First-principles data

- C interstitial near the nitrided SiO₂/4H-SiC interface on the polar faces, 5.9 Å into the 4H-SiC from interface 1, the Si face, (0001), of 4H-SiC against nitrided SiO2, bonded to 1 C + 2 Si at charge +2, bonded to 1 C + 3 Si at charge -2: hybrid DFT (HSE06) (remark: one site in one model; this method missed its lab check) (+1/0) charge transition level above the VBM of amorphous SiO₂ 4.12 eV, E_CBM(a-SiO₂) − ε(+1/0) 3.35 eV